Q: What does r²SCAN+rVV10 give for Ge-substituted wurtzite Al₀.₇₅Sc₀.₂₅N (cation-site fraction 6.25%) with compensating cation vacancies (cation-site fraction 2.08%) (stress-free, one quasi-random Al32Sc12Ge3N48 cell, single domain) (remark: not checked against measurements)?
A: The elastic constant C11 is 319 GPa, the elastic constant C12 is 143 GPa, the elastic constant C13 is 117 GPa, the elastic constant C33 is 242 GPa and the elastic constant C44 is 98 GPa.

Task: estimate the r2SCAN meta-GGA result for wurtzite AlN with In on 25% of the cation sites, with the dopants filling adjacent basal planes in turn (stress-free, Al36In12N48 cell, single domain) (remark: not checked against measurements).
Answer: elastic constant C11 330 GPa, elastic constant C12 119 GPa, elastic constant C13 102 GPa, elastic constant C33 371 GPa and elastic constant C44 84 GPa

Q: What does DFT-LDA give for wurtzite AlN co-doped with Mg (16.7% of cation sites) and Ta (8.33% of cation sites) ((0001) film at +3% biaxial strain, one quasi-random Al36Mg8Ta4N48 cell, single domain) (remark: not checked against measurements)?
A: The elastic constant C11 is 295 GPa, the elastic constant C12 is 110 GPa, the elastic constant C13 is 118 GPa, the elastic constant C33 is 171 GPa and the elastic constant C44 is 114 GPa.

Q: What does HSE06 hybrid DFT give for tin-doped Hf₀.₅Zr₀.₅O₂ in the polar Pca2_1 phase, Sn on 18.8% of cation sites (stress-free, one quasi-random Hf13Zr13Sn6O64 cell, single domain, axis 1 the long one and 3 along the polarization as counted from fluorite) (remark: not checked against measurements)?
A: The elastic constant C11 is 109 GPa, the elastic constant C22 is 361 GPa, the elastic constant C33 is 337 GPa, the elastic constant C23 is 101 GPa, the elastic constant C13 is -16 GPa and the elastic constant C12 is 48 GPa.

Q: What does HSE06 hybrid DFT give for polar orthorhombic (Pca21) ZrO2 with Y on 3.12% of the cation sites, Ga on 3.12% of the cation sites and compensating vacancies on 1.56% of the O sites (stress-free, one quasi-random Zr30YGaO63 cell, single domain, axis 1 the long one and 3 along the polarization as counted from fluorite) (remark: not checked against measurements)?
A: The elastic constant C11 is 322 GPa, the elastic constant C22 is 395 GPa, the elastic constant C33 is 395 GPa, the elastic constant C23 is 131 GPa, the elastic constant C13 is 97 GPa and the elastic constant C12 is 130 GPa.

Q: What does HSE06 hybrid DFT give for Pca2₁ Hf₀.₅Zr₀.₅O₂ with 6.25% B on cation sites, compensated by vacancies on 1.56% of O sites (stress-free, one quasi-random Hf15Zr15B2O63 cell, single domain, axis 1 the long one and 3 along the polarization as counted from fluorite) (remark: not checked against measurements)?
A: The elastic constant C11 is 309 GPa, the elastic constant C22 is 365 GPa, the elastic constant C33 is 380 GPa, the elastic constant C23 is 118 GPa, the elastic constant C13 is 95 GPa and the elastic constant C12 is 110 GPa.

Task: estimate the HSE06 hybrid DFT result for orthorhombic Pca2_1 HfO₂ with Gd and Ti on 6.25% and 3.12% of the cation sites and compensating V_O on 1.56% of the O sites (stress-free, one quasi-random Hf29Gd2TiO63 cell, single domain, axis 1 the long one and 3 along the polarization as counted from fluorite) (remark: not checked against measurements).
Answer: elastic constant C11 303 GPa, elastic constant C22 387 GPa, elastic constant C33 391 GPa, elastic constant C23 119 GPa, elastic constant C13 83 GPa and elastic constant C12 113 GPa

Q: What does DFT (PBEsol) give for Pca2₁ HfO₂ with 6.25% Eu on cation sites, compensated by vacancies on 1.56% of O sites (stress-free, one quasi-random Hf30Eu2O63 cell, single domain, axis 1 the long one and 3 along the polarization as counted from fluorite) (remark: not checked against measurements)?
A: The elastic constant C11 is 365 GPa, the elastic constant C22 is 374 GPa, the elastic constant C33 is 370 GPa, the elastic constant C23 is 125 GPa, the elastic constant C13 is 115 GPa and the elastic constant C12 is 146 GPa.

Q: What does r2SCAN meta-GGA give for 12.5% Si-substituted polar orthorhombic HfO₂ (Pca21) with layer-by-layer dopant filling of adjacent cation planes normal to a (stress-free, Hf28Si4O64 cell, single domain, axis 1 the long one and 3 along the polarization as counted from fluorite) (remark: not checked against measurements)?
A: The elastic constant C11 is 339 GPa, the elastic constant C22 is 389 GPa, the elastic constant C33 is 389 GPa, the elastic constant C23 is 142 GPa, the elastic constant C13 is 104 GPa and the elastic constant C12 is 140 GPa.

Task: estimate the HSE06 hybrid DFT result for polar orthorhombic (Pca21) ZrO2 with Fe on 6.25% of the cation sites and compensating vacancies on 1.56% of the O sites (stress-free, one quasi-random Zr30Fe2O63 cell, single domain, axis 1 the long one and 3 along the polarization as counted from fluorite) (remark: not checked against measurements).
Answer: elastic constant C11 319 GPa, elastic constant C22 389 GPa, elastic constant C33 394 GPa, elastic constant C23 131 GPa, elastic constant C13 93 GPa and elastic constant C12 124 GPa

Task: estimate the DFT-LDA result for wurtzite Al₀.₇₅Sc₀.₂₅N co-doped with Ca (2.08% of cation sites) and Zr (2.08% of cation sites) (stress-free, one quasi-random Al34Sc12ZrCaN48 cell, single domain) (remark: not checked against measurements).
Answer: elastic constant C11 312 GPa, elastic constant C12 153 GPa, elastic constant C13 136 GPa, elastic constant C33 223 GPa and elastic constant C44 98 GPa

Q: What does r²SCAN+rVV10 give for Pca2₁ ZrO₂ with 3.12% Be on cation sites, compensated by vacancies on 1.56% of O sites ((111) film at -2% biaxial strain, one quasi-random Zr31BeO63 cell, single domain, axis 1 the long one and 3 along the polarization as counted from fluorite) (remark: not checked against measurements)?
A: The elastic constant C11 is 390 GPa, the elastic constant C22 is 376 GPa, the elastic constant C33 is 337 GPa, the elastic constant C23 is 123 GPa, the elastic constant C13 is 127 GPa and the elastic constant C12 is 168 GPa.

Task: estimate the HSE06 hybrid DFT result for Ga-substituted wurtzite Zn₀.₆₇Mg₀.₃₃O (cation-site fraction 12.5%) with compensating cation vacancies (cation-site fraction 6.25%) (stress-free, one quasi-random Zn23Mg16Ga6O48 cell, single domain) (remark: not checked against measurements).
Answer: elastic constant C11 190 GPa, elastic constant C12 101 GPa, elastic constant C13 88 GPa, elastic constant C33 150 GPa and elastic constant C44 45 GPa

Task: estimate the r2SCAN meta-GGA result for wurtzite GaN co-doped with Ca (25% of cation sites) and Ti (25% of cation sites) (stress-free, one quasi-random Ga24Ca12Ti12N48 cell, single domain) (remark: not checked against measurements).
Answer: elastic constant C11 227 GPa, elastic constant C12 122 GPa, elastic constant C13 109 GPa, elastic constant C33 194 GPa and elastic constant C44 64 GPa

Task: estimate the DFT (PBEsol) result for wurtzite GaN with Y on 8.33% of the cation sites (stress-free, one quasi-random Ga44Y4N48 cell, single domain) (remark: not checked against measurements).
Answer: elastic constant C11 305 GPa, elastic constant C12 129 GPa, elastic constant C13 104 GPa, elastic constant C33 313 GPa and elastic constant C44 81 GPa

Q: What does DFT-LDA give for wurtzite AlN co-doped with Zn (16.7% of cation sites) and Ge (16.7% of cation sites) (stress-free, one quasi-random Al32Zn8Ge8N48 cell, single domain) (remark: not checked against measurements)?
A: The elastic constant C11 is 365 GPa, the elastic constant C12 is 137 GPa, the elastic constant C13 is 107 GPa, the elastic constant C33 is 376 GPa and the elastic constant C44 is 99 GPa.

Task: estimate the r²SCAN+rVV10 result for wurtzite GaN alloyed with B at 12.5% of the cation sites (stress-free, one quasi-random Ga42B6N48 cell, single domain) (remark: not checked against measurements).
Answer: elastic constant C11 391 GPa, elastic constant C12 141 GPa, elastic constant C13 108 GPa, elastic constant C33 414 GPa and elastic constant C44 107 GPa

Q: What does HSE06 hybrid DFT give for wurtzite ZnO co-doped with Li (8.33% of cation sites) and Al (8.33% of cation sites) (stress-free, one quasi-random Zn40Li4Al4O48 cell, single domain) (remark: not checked against measurements)?
A: The elastic constant C11 is 199 GPa, the elastic constant C12 is 107 GPa, the elastic constant C13 is 90 GPa, the elastic constant C33 is 188 GPa and the elastic constant C44 is 43 GPa.

Task: estimate the r²SCAN+rVV10 result for wurtzite AlN alloyed with Sc at 16.7% of the cation sites ((0001) film at 0% biaxial strain, one quasi-random Al40Sc8N48 cell, single domain) (remark: not checked against measurements).
Answer: elastic constant C11 353 GPa, elastic constant C12 147 GPa, elastic constant C13 125 GPa, elastic constant C33 285 GPa and elastic constant C44 110 GPa

Task: estimate the r²SCAN+rVV10 result for wurtzite ZnO co-doped with Li (25% of cation sites) and B (25% of cation sites) (stress-free, one quasi-random Zn24Li12B12O48 cell, single domain) (remark: not checked against measurements).
Answer: elastic constant C11 158 GPa, elastic constant C12 79 GPa, elastic constant C13 63 GPa, elastic constant C33 118 GPa and elastic constant C44 41 GPa

Task: estimate the HSE06 hybrid DFT result for wurtzite Al₀.₆₇Sc₀.₃₃N co-doped with Mg (2.08% of cation sites) and Ti (2.08% of cation sites) (stress-free, one quasi-random Al30Sc16TiMgN48 cell, single domain) (remark: not checked against measurements).
Answer: elastic constant C11 310 GPa, elastic constant C12 149 GPa, elastic constant C13 133 GPa, elastic constant C33 196 GPa and elastic constant C44 104 GPa

Q: What does DFT (PBEsol) give for wurtzite Al₀.₆₇Sc₀.₃₃N alloyed with La at 8.33% of the cation sites ((0001) film at 0% biaxial strain, one quasi-random Al28Sc16La4N48 cell, single domain) (remark: not checked against measurements)?
A: The elastic constant C11 is 241 GPa, the elastic constant C12 is 135 GPa, the elastic constant C13 is 120 GPa, the elastic constant C33 is 193 GPa and the elastic constant C44 is 77 GPa.

Task: estimate the r2SCAN meta-GGA result for indium-doped wurtzite AlN, 8.33% of cation sites, column-ordered along the c direction (stress-free, Al44In4N48 cell, single domain) (remark: not checked against measurements).
Answer: elastic constant C11 385 GPa, elastic constant C12 135 GPa, elastic constant C13 103 GPa, elastic constant C33 375 GPa and elastic constant C44 114 GPa

Task: estimate the DFT-LDA result for wurtzite AlN co-doped with Zn (6.25% of cation sites) and Mo (2.08% of cation sites) (stress-free, one quasi-random Al44Zn3MoN48 cell, single domain) (remark: not checked against measurements).
Answer: elastic constant C11 377 GPa, elastic constant C12 144 GPa, elastic constant C13 114 GPa, elastic constant C33 337 GPa and elastic constant C44 107 GPa